Simulation summary

With hybrid DFT (HSE06), we obtain for YNiInSi2 (space group #119) a V/N of 17.5 Å³/atom. With optB88-vdW, we obtain for MgGeSb2O8 (space group #12) a formation enthalpy of -1.68 eV atom⁻¹. Calculations on PtCoO2 (space group R-3m) with vdW-DF-C09 (remark: without LO-TO splitting) yield a highest phonon wavenumber at q = 0 (without LO–TO splitting) of 706 1/cm. Experiment gives PtCoO2 (R-3m) a highest zone-centre phonon of 728 cm⁻¹ (delafossite, A1g, highest of Raman-active modes only, Raman scattering). With DFT-PBEsol, we obtain for KCaAs (space group #129) a V/N of 32.5 Å³/atom.